Simulation summary

At the r2SCAN meta-GGA level, the (211) tetragonal W4TaGeB2 surface (I4/mcm, tetragonal) shows a surface energy σ of 2.7 J/m^2.

At the r2SCAN meta-GGA level, the (001) tetragonal HgMo2RbSb5 surface (I4/mcm, tetragonal) (another cut) (remark: perhaps lowered by a distortion) shows a surface energy σ of 0.2 J/m^2.

At the r2SCAN meta-GGA level, tetragonal RuSn2Ba4O10 (I4/mmm, tetragonal) shows a mean atomic volume of 15 A^3/atom.

According to r2SCAN meta-GGA, the (111) surface of Mg4Ir7Ge6 (Im-3m) has a H2O adsorption energy ΔE_ads in the molecular state from r2SCAN of -0.81 eV.